DFT results

Calculations on the decomposition of surface-bound CH2CCHC to surface-bound CHCCHC and hydrogen adatom on Ru(10-15) with rev-vdW-DF2 yield a C-H distance in the transition state (breaking bond) of 1.56 Å, a magnitude of the transition state's imaginary frequency (rigid slab) of 856 cm-1, a net Bader charge on the adsorbate in the transition state of -1.08 e and a zero-point correction to the forward barrier of -0.18 eV.